A Ga atom (bonded to 4 O; 3.55 Å from the defect) at an O vacancy holding two H (charge +2; as one H on metal and a hydroxyl; the missing O was bonded to 2 In and 1 Zn; nearest metals In at 2.0 Å, In at 2.3 Å, Zn at 2.7 Å, Ga at 3.4 Å and Ga at 3.6 Å) in InGaZnO4 (amorphous) was studied in r²SCAN (remark: such values missed their lab check; a learned potential made the glass; the structure isn't a minimum in HSE06; the sign means little, as η is near 1), where its C_Q(⁷¹Ga) equals -16.6 MHz and its quadrupole asymmetry parameter η equals 0.95.